First-principles data

hybrid DFT (HSE06) predicts that Cu(Zn)-Na(Zn) in zincite (ZnO) (charge 0, spin 1, about Cs symmetry, nucleus: Zn with 4 O at 1.95 to 2.03 Å, 3.22 Å from the atom with the most spin, mean of 2 alike) (remark: the isotropic part lacks core polarization) has a ⁶⁷Zn principal hyperfine coupling constant (smallest in magnitude) of -2.18 MHz, a principal component of A(⁶⁷Zn) with the second-largest absolute value of -3.19 MHz and a ⁶⁷Zn HFC tensor eigenvalue of greatest magnitude of -3.50 MHz.